Calculated properties

HSE06@PBE gives the (11-20) facet of caesium hexafluorobismuthate (R-3, no. 148) (12.4 Å film) an electron affinity of 6.39 eV.